Calculations on V2MgO2F6 in C2 with r2SCAN+U yield an effective density of valence states at 300 K of 7.7e+20 per cm³, a distance to the next valence band of its spin of 0.08 eV and a distance to the valence top of the other spin of 1.94 eV. With r²SCAN, we obtain for TcZnF6 in R-3 an effective density of valence states at 300 K of 4.4e+20 per cm³, a distance to the next valence band of its spin of 0.06 eV and a distance to the valence top of the other spin of 2.10 eV.